Ba4AgAsI2 (P2/m) was studied in r²SCAN+rVV10, where its volume equals 41 Å³ per atom.
Within HSE06, LaMoO4 (Cmcm) is found to have a sizes of the largest moments within atomic spheres (Mo) of 0.44 μB.
Within HSE06, Ba2As2O7 (P-1) is found to have a computed least direct gap of 5.61 eV and a computed band gap with spin-orbit coupling of 5.59 eV.
HfZrPdCu (Amm2) was studied in r2SCAN, where its mean Bader basin volume (Hf) equals 15.3 Å³, its mean Bader basin volume (Zr) equals 15.3 Å³, its mean Bader basin volume (Pd) equals 22.7 Å³ and its mean Bader basin volume (Cu) equals 18.9 Å³.